We ran AM05 on triclinic ordered Si0.5Ge0.5 (P1) (remark: doubtful: it includes the strain energy of another functional's geometry) and found that its enthalpy of mixing ΔH_mix with respect to pure R-3 germanium and R-3 silicon is 17.98 meV atom⁻¹.